Calculations on LiMn2F6 (space group No. 15) with r²SCAN yield a largest atomic magnetic moment of 4.09 μ_B, a μ_0M_s of 0.00 T and an energy advantage of parallel spin alignment over the best alternative arrangement of -4.5 meV per magnetic atom. Calculations on SrRu2GaGe (space group No. 43) with GGA-PBE yield a ρ_calc of 6.84 g/cm³, a formation energy with respect to competing phases of 70 meV/atom, a cohesive energy Ec of 4.62 eV/atom and a DOS at the Fermi level of 0.79 per eV per atom.